Simulation summary

| Formula | Case | Method | Remark | Binding energy (positive if bound) relative to 2 free Cl atoms (charge +1 before and after) [eV] | Binding energy (positive if bound) relative to 2 free Cl atoms (charge 0 before and after) [eV] |
|---|---|---|---|---|---|
| an O vacancy with added 2 Cl near the interface of amorphous HfO2 on amorphous In2O3 | 0.6 Å into the amorphous In2O3 from interface 1 | HSE06 | one site in one model; includes a wider rearrangement of the stack; not checked against measurements | 3.04 | 3.89 |